| Crystal | Space group | Theory | Result |
|---|---|---|---|
| KAgPO4 | Pna21 | HSE06 | largest absolute integrated magnetization in any Ag atomic sphere 0.43 μ_B |
| AgPd(CO3)2 | P-1 | HSE06 | largest absolute integrated magnetization in any Pd atomic sphere 0.61 μ_B |